Calculated properties

compound; space group; case; functional; dissociative adsorption barrier of gas-phase H₂ (MLIP, on MLIP-relaxed structures) [eV]
Ca₃Mg₄Si₄; Immm, No. 71; (100) surface; PET-MAD (on structures that it relaxed, not DFT); 0.17